Simulation summary

Formula	Space group	Method	Refractive index at long wavelengths	Electronic permittivity	Refractive index at 589 nm	Birefringence at long wavelengths	Birefringence at 589 nm	Onset of direct absorption at 1 per μm [eV]
BaGeTe2	C2/c	r²SCAN+rVV10 shifted to the HSE06 gap	2.90	8.39	3.59	0.470	0.875	2.22